{"formula": "bare bixbyite In2O3(111) surface", "case": "ligand transfer O* + TaF5 → O-TaF4* + F*, which hands F to a top In atom (originally bonded to 5 O), 1.78 nm² supercell", "xc": "r2SCAN+rVV10", "Bader atomic charge of the reacting indium atom in the transition-state structure [e]": 1.95, "Bader atomic charge of the reacting oxygen atom in the transition-state structure [e]": -1.25, "Bader atomic charge of the reacting tantalum atom in the transition-state structure [e]": 3.14, "Bader atomic charge of the reacting fluorine atom in the transition-state structure [e]": -0.79}
{"formula": "clean InAs(110)", "case": "reaction AsH3(g) → AsH2* + H* (dissociative adsorption; AsH2 goes to the In atom and H to the As atom) at two bonded surface atoms (bare In and bare As), 1.57 nm² cell", "xc": "r2SCAN+rVV10", "q_B(reacting In, TS) [e]": 0.79, "q_B(reacting H, TS) [e]": 0.00}
{"formula": "a-InGaZnO4, surface OH number density = 6.9 per nm²", "case": "etch step *Zn + *OH + HF(g) → *Zn-F + H2O(g) (HF turning OH into H2O, with its F going to Zn), 1.16 nm² supercell", "xc": "r2SCAN+rVV10", "remark": "one patch of a glass that a learned potential made; the saddle covers only part of the step; the surface is metastable, as it has a lower form", "Bader atomic charge of the reacting indium atom in the transition-state structure [e]": 1.99, "Bader atomic charge of the reacting oxygen atom in the transition-state structure [e]": -1.24, "Bader atomic charge of the reacting fluorine atom in the transition-state structure [e]": -0.81, "Bader atomic charge of the reacting hydrogen atom in the transition-state structure [e]": 0.68}